Computed values

[rev-vdW-DF2] tetragonal AuCsCl₃ (space group P4/mbm): magnetic moment = 0.00 μB per atom
[PBE0] monoclinic NbOCl₃·H₂O (space group P2₁/m): magnetic moment = 0.00 μB per atom
[r2SCAN+rVV10] cubic Au₃La₃Sb₄ (space group I-43d): magnetic moment = 0.00 μB per atom
[DFT (r2SCAN)] orthorhombic MgPbAgF₇ (space group Imma): magnetic moment = 0.00 μB per atom
[r2SCAN+rVV10] rhombohedral Mg₉Se₈I₂ (space group R-3m): magnetic moment = 0.00 μB per atom
[optB86b-vdW] Hf2PI2 (space group R-3m): magnetic moment = 0.00 μB per atom
[DFT (r2SCAN)] KIO3 (space group Pnma): magnetic moment = 0.00 μB per atom
[DFT (r2SCAN)] hexagonal PbCaSr (space group P6₃/mmc): magnetic moment = 0.00 μB per atom
[DFT (r2SCAN)] orthorhombic perovskite magnesium metagermanate: magnetic moment = 0.00 μB per atom
[DFT (r2SCAN)] tetragonal ZnAuRb (space group P4/nmm): magnetic moment = 0.00 μB per atom
[r2SCAN+rVV10] rhombohedral In₂CdNa (space group R-3m): magnetic moment = 0.00 μB per atom
[DFT (r2SCAN)] Rh2TlPb (space group Fm-3m) (remark: the magnetic order is undecided): magnetic moment = 0.14 μB per atom
[HSE06+D3] orthorhombic ZrBr₂Cl₂ (space group Cmmm): magnetic moment = 0.00 μB per atom
[DFT (r2SCAN)] beta-Zn₂BaP₂: magnetic moment = 0.00 μB per atom
[DFT (r2SCAN)] orthorhombic AuNbB (space group Cmcm): magnetic moment = 0.00 μB per atom
[DFT (r2SCAN)] trigonal Au₃KS₂ (space group P-3m1): magnetic moment = 0.00 μB per atom
[DFT (PBEsol)] cubic Hg₂MgSr (space group Fm-3m): magnetic moment = 0.00 μB per atom
[DFT (PBEsol)] zinc-blende HgSe (space group F-43m): magnetic moment = 0.00 μB per atom
[DFT (PBEsol)] tetragonal zinc carbodiimide (space group P4₂/mmc): magnetic moment = 0.00 μB per atom
[DFT (PBEsol)] tetragonal AlGa₃K₄Si₄O₁₆ (space group I-4): magnetic moment = 0.00 μB per atom
[r2SCAN+rVV10] SnI2 (space group I41/amd): magnetic moment = 0.00 μB per atom
[r2SCAN+rVV10] SeO2 (space group P42/mbc): magnetic moment = 0.00 μB per atom
[DFT (r2SCAN)] LiCaVO4 (space group Imma): magnetic moment = 0.00 μB per atom
[DFT (PBEsol)] monoclinic SrBaNCl (space group P2₁/m): magnetic moment = 0.00 μB per atom